[B3LYP-D4/C-PCM with no outer waters] [TeF₆]²⁻(aq), singlet state, octahedral geometry: highest harmonic vibrational frequency = 475 cm^-1
[B3LYP-D4/C-PCM with no outer waters] aqueous [Ga(C3H5O3)(H2O)4]²⁺, octahedral, singlet, ligand bound by 1 alcohol OH and 1 carboxyl O, protonated at coordinated alcohol O; ligand, in any protonation state: L-lactate: highest harmonic vibrational frequency = 3789 cm^-1
[B3LYP-D4/C-PCM with no outer waters] aqueous-phase [Cu(C₃H₄N₂)₂(H₂O)₄]2+, octahedral, doublet, ligand bound by 2 ring N, protonated at ring N ×2; ligand, in any protonation state: pyrazole: highest harmonic vibrational frequency = 3846 cm^-1
[B3LYP-D4/C-PCM with no outer waters] [Hf(H₂PO₂)(OH)₃(H₂O)₂] in aqueous solution, distorted octahedral, singlet, ligand bound by 1 O; ligand, in any protonation state: hypophosphite: highest harmonic vibrational frequency = 3845 cm^-1